Computed values

With r2SCAN meta-GGA, we obtain for Sc2Ag2In [P4/mbm, tetragonal] a width of hyperbolic range of 0.00 eV and a mean interband ε2 from 800 to 2500 nm of 30.
Calculations on ScMg14In [P4/mmm, tetragonal] with r2SCAN meta-GGA yield a width of hyperbolic range of 0.00 eV and a mean interband ε2 from 800 to 2500 nm of 67.
With r2SCAN meta-GGA, we obtain for Sc2Cu3Al [P63/mmc] a width of hyperbolic range of 0.00 eV and a mean interband ε2 from 800 to 2500 nm of 41.
With r2SCAN meta-GGA, we obtain for Sr2MgAg3Zn4 [P-4m2, tetragonal] a width of hyperbolic range of 0.00 eV and a mean interband ε2 from 800 to 2500 nm of 38.
With r2SCAN meta-GGA, we obtain for Pt3CuZn4 [I4/mmm, tetragonal] a width of hyperbolic range of 0.00 eV and a mean interband ε2 from 800 to 2500 nm of 27.
Calculations on BaAl2 [P6/mmm, hexagonal] with r2SCAN meta-GGA yield a width of hyperbolic range of 0.00 eV and a mean interband ε2 from 800 to 2500 nm of 21.
Calculations on Zn2InAl2 [I4/mmm] with r2SCAN meta-GGA yield a width of hyperbolic range of 0.00 eV and a mean interband ε2 from 800 to 2500 nm of 64.
With r2SCAN meta-GGA, we obtain for CaMg2Pd2 [I4/mmm] a width of hyperbolic range of 0.00 eV and a mean interband ε2 from 800 to 2500 nm of 27.
Calculations on ScNiPd [C2/m] with r2SCAN meta-GGA yield a width of hyperbolic range of 0.00 eV and a mean interband ε2 from 800 to 2500 nm of 32.
With r2SCAN meta-GGA, we obtain for Ni3AuBi8 [R-3, rhombohedral] a width of hyperbolic range of 0.00 eV and a mean interband ε2 from 800 to 2500 nm of 66.
Calculations on LaPt2Si2 [P4/nmm, tetragonal] with r2SCAN meta-GGA yield a width of hyperbolic range of 0.00 eV and a mean interband ε2 from 800 to 2500 nm of 29.
With r2SCAN meta-GGA, we obtain for Ag3Au4Ga4 [P-1, triclinic] a width of hyperbolic range of 0.00 eV and a mean interband ε2 from 800 to 2500 nm of 61.
With r2SCAN meta-GGA, we obtain for TaNi4Al5 [P4/mmm, tetragonal] a width of hyperbolic range of 0.00 eV and a mean interband ε2 from 800 to 2500 nm of 30.
Calculations on BaCu2GaSn [P4/nmm, tetragonal] with r2SCAN meta-GGA yield a width of hyperbolic range of 0.00 eV and a mean interband ε2 from 800 to 2500 nm of 37.
Calculations on Zr3RhN [Cmcm, orthorhombic] with r2SCAN meta-GGA yield a width of hyperbolic range of 0.00 eV and a mean interband ε2 from 800 to 2500 nm of 37.
With r2SCAN meta-GGA, we obtain for LaAg [Cmcm, orthorhombic] a width of hyperbolic range of 0.00 eV and a mean interband ε2 from 800 to 2500 nm of 41.
Calculations on CaLaGe3 [Cmcm, orthorhombic] with r2SCAN meta-GGA yield a width of hyperbolic range of 0.00 eV and a mean interband ε2 from 800 to 2500 nm of 28.
Calculations on ErPdGa2 [Cmcm] with r2SCAN meta-GGA yield a width of hyperbolic range of 0.00 eV and a mean interband ε2 from 800 to 2500 nm of 28.
Calculations on Rh5Zn4Al [P4/mmm, tetragonal] with r2SCAN meta-GGA yield a width of hyperbolic range of 0.00 eV and a mean interband ε2 from 800 to 2500 nm of 16.
With r2SCAN meta-GGA, we obtain for Mn2Fe3Ga3 [Pmmm, orthorhombic] a width of hyperbolic range of 0.00 eV and a mean interband ε2 from 800 to 2500 nm of 36.
With r2SCAN meta-GGA, we obtain for LaSc2MgPd4 [R-3m, rhombohedral] a width of hyperbolic range of 0.00 eV and a mean interband ε2 from 800 to 2500 nm of 51.
With r2SCAN meta-GGA, we obtain for SrIr2InSn [P4/nmm, tetragonal] a width of hyperbolic range of 0.00 eV and a mean interband ε2 from 800 to 2500 nm of 37.
With r2SCAN+rVV10, we obtain for InBi2 [I4/mmm, tetragonal] a width of hyperbolic range of 0.23 eV and a mean interband ε2 from 800 to 2500 nm of 34.
Calculations on Ca3Mg4Rh4 [Immm] with r2SCAN meta-GGA yield a width of hyperbolic range of 0.00 eV and a mean interband ε2 from 800 to 2500 nm of 38.
With r2SCAN meta-GGA, we obtain for YCo3Si2 [P6/mmm, hexagonal] a width of hyperbolic range of 0.00 eV and a mean interband ε2 from 800 to 2500 nm of 29.
Calculations on ScZrRh [Cmcm] with r2SCAN meta-GGA yield a width of hyperbolic range of 0.00 eV and a mean interband ε2 from 800 to 2500 nm of 44.
Calculations on Hf2V3Ru [P63/mmc] with r2SCAN meta-GGA yield a width of hyperbolic range of 0.00 eV and a mean interband ε2 from 800 to 2500 nm of 57.
Calculations on Ba2Au6GaSi2 [R-3m, rhombohedral] with r2SCAN meta-GGA yield a width of hyperbolic range of 0.00 eV and a mean interband ε2 from 800 to 2500 nm of 32.
Calculations on HfZr12Bi3 [Pmmm, orthorhombic] with r2SCAN meta-GGA yield a width of hyperbolic range of 0.00 eV and a mean interband ε2 from 800 to 2500 nm of 49.
Calculations on Sr2PdPt [P4/mmm, tetragonal] with r2SCAN meta-GGA yield a width of hyperbolic range of 0.00 eV and a mean interband ε2 from 800 to 2500 nm of 29.
Calculations on LaRhGeO [P4/nmm, tetragonal] with r2SCAN meta-GGA yield a width of hyperbolic range of 0.27 eV and a mean interband ε2 from 800 to 2500 nm of 5.9.
With r2SCAN meta-GGA, we obtain for Ti2Pd9Ag [P4/mmm, tetragonal] a width of hyperbolic range of 0.00 eV and a mean interband ε2 from 800 to 2500 nm of 34.